Computed values

We ran r²SCAN on BaMgAsH (P3m1) and found that its conduction-band effective mass is 0.42 m₀.

We ran r²SCAN on CaMg5As4 (P-3m1) and found that its conduction-band effective mass is 0.42 m₀.

When Ag3TeSe3Cl (R3m) is calculated with r2SCAN+rVV10, the conduction-band effective mass is 0.50 m₀.

We ran r²SCAN on Ca3Mg5Si8O24 (P1) and found that its conduction-band effective mass is 0.50 m₀.

We ran r2SCAN+U on Cs2CrCl5·4H2O (C2/c) and found that its conduction-band effective mass is 13.00 m₀.

When Cs4AsBr (C2/c) is calculated with r2SCAN+rVV10, the conduction-band effective mass is 0.27 m₀.

We ran r²SCAN on Cs2KSc3F12 (R-3m) and found that its conduction-band effective mass is 5.00 m₀.

We ran r2SCAN+U+rVV10 on MgTiI4 (P2/m) and found that its conduction-band effective mass is 5.00 m₀.

We ran r2SCAN+U on Mn3O2F4 (C2/m) and found that its conduction-band effective mass is 3.80 m₀.

We ran r2SCAN+rVV10 on C10H8Br2N2Pd (C2/c) and found that its conduction-band effective mass is 4.10 m₀.

We ran r2SCAN+rVV10 on Hg11Ga4As4Br16 (C2/m) and found that its conduction-band effective mass is 0.26 m₀.

We ran r2SCAN+rVV10 on CsKCuSb (Cmcm) and found that its conduction-band effective mass is 0.44 m₀.

We ran r2SCAN+rVV10 on Cs2Mg2BiP (P4mm) and found that its conduction-band effective mass is 0.42 m₀.

When Cs2HgTl2Te2 (C2/m) is calculated with r2SCAN+rVV10, the conduction-band effective mass is 0.50 m₀.

We ran r²SCAN on AgInCr4Se8 (F-43m) and found that its conduction-band effective mass is 0.15 m₀.

We ran r²SCAN on Ag2ZnScF7 (Imm2) and found that its conduction-band effective mass is 0.59 m₀.